formula; symmetry; system; method; result
CdAg4Si2S7; Cc, No. 9; holes in the valence band; r2SCAN with spin–orbit coupling; "(S²σ/τ)_max at T = 300 K 6.5 ×10¹⁰ W/(m K² s); (S²σ/τ)_max at T = 600 K 9.2 ×10¹⁰ W/(m K² s); (S²σ/τ)_max at T = 900 K 9.8 ×10¹⁰ W/(m K² s)"
B2AsP; I-42d, No. 122; holes in the valence band; HSE06 with spin–orbit coupling; maximum power factor per unit relaxation time (PF/τ) for Seebeck magnitudes ≥ 100 μV/K at 300 K 11 ×10¹⁰ W/(m K² s)